Computed values

tetragonal Li$_4$CuSi (#123); HSE06; average DOS within approximately ±0.2 eV of the Fermi level: 0.251 states/eV per atom
tetragonal Mn$_2$IrGe (#123); r2SCAN+rVV10; average DOS within approximately ±0.2 eV of the Fermi level: 0.416 states/eV per atom; average Fermi velocity: 4.408 10⁵ m/s; spin polarisation of the electronic states near the Fermi level: -32.32 %; highest spin moment of any atom: 3.670 μB
tetragonal LaCo$_2$Ga$_2$B (#123); PBEsol+SOC; average DOS within approximately ±0.2 eV of the Fermi level: 0.558 states/eV per atom; highest spin moment of any atom: 0.683 μB; maximum absolute local orbital moment: 0.034 μB
tetragonal BaCuSn$_3$ (#107); LDA; average DOS within approximately ±0.2 eV of the Fermi level: 0.289 states/eV per atom
V5Pt3 (P-4m2); r²SCAN; average DOS within approximately ±0.2 eV of the Fermi level: 1.397 states/eV per atom
cubic TaNi$_2$In (#225); LDA; average DOS within approximately ±0.2 eV of the Fermi level: 0.550 states/eV per atom; average Fermi velocity: 3.674 10⁵ m/s
tetragonal Hf$_2$Zr$_2$CN$_3$ (#99); optB88-vdW; average DOS within approximately ±0.2 eV of the Fermi level: 0.299 states/eV per atom
orthorhombic MgNiZn (#74); optB86b-vdW; average DOS within approximately ±0.2 eV of the Fermi level: 0.433 states/eV per atom
NiAs-type NbS (P63/mmc), +3% biaxial strain in the (10-10) plane, other dimensions held; HISS; average DOS within approximately ±0.2 eV of the Fermi level: 0.519 states/eV per atom; average Fermi velocity: 7.220 10⁵ m/s; E(ε) − E(0): 39.50 meV/atom; mean in-plane stress σ$_∥$ (positive = tensile): 13.04 GPa
In4N3Sb (R3m); r²SCAN; average DOS within approximately ±0.2 eV of the Fermi level: 0.178 states/eV per atom
orthorhombic TaV$_3$CN (#44); HSE06; average DOS within approximately ±0.2 eV of the Fermi level: 0.511 states/eV per atom
tetragonal Zn$_2$ScPd$_3$ (#123); PBEsol; average DOS within approximately ±0.2 eV of the Fermi level: 0.307 states/eV per atom; direction-averaged Drude plasma frequency: 5.097 eV; free-carrier plasma energy in the ab plane: 5.895 eV; (ρλ)_avg over directions: 14.31 10⁻¹⁶ Ω m²; (ρλ)_ab: 11.04 10⁻¹⁶ Ω m²
cubic CuBaF$_3$ (#221); MS2; average DOS within approximately ±0.2 eV of the Fermi level: 0.208 states/eV per atom
cubic CuPd$_2$Sn (#225), on the lattice of HfPd2Sn; PBEsol; average DOS within approximately ±0.2 eV of the Fermi level: 0.450 states/eV per atom; average Fermi velocity: 8.041 10⁵ m/s
MoCuZn (P4mm); AM05; average DOS within approximately ±0.2 eV of the Fermi level: 0.501 states/eV per atom
InNiBi (F-43m); SCAN; average DOS within approximately ±0.2 eV of the Fermi level: 0.379 states/eV per atom; average Fermi velocity: 7.717 10⁵ m/s
LaNiAl4Ge2 (R-3m); vdW-DF-C09; average DOS within approximately ±0.2 eV of the Fermi level: 0.233 states/eV per atom
CoB2 (P63/mmc), on the lattice of RuB2; r2SCAN+SOC; average DOS within approximately ±0.2 eV of the Fermi level: 0.652 states/eV per atom
tetragonal PbSi$_3$ (#115); r²SCAN; average DOS within approximately ±0.2 eV of the Fermi level: 0.042 states/eV per atom
orthorhombic Ge$_3$Sn$_3$C$_2$ (#25); PBEsol; average DOS within approximately ±0.2 eV of the Fermi level: 0.233 states/eV per atom
orthorhombic Mo$_2$W$_3$C$_5$ (#38); r2SCAN+D3(BJ); average DOS within approximately ±0.2 eV of the Fermi level: 0.163 states/eV per atom
hexagonal CaNi$_3$Al$_2$ (#191), at 2 GPa; HSE06 (remark: doubtful); average DOS within approximately ±0.2 eV of the Fermi level: 0.232 states/eV per atom
SrYPt2Ga2 (P-3m1); HSE06; average DOS within approximately ±0.2 eV of the Fermi level: 0.440 states/eV per atom
C49 titanium disilicide (#63); LDA; average DOS within approximately ±0.2 eV of the Fermi level: 0.260 states/eV per atom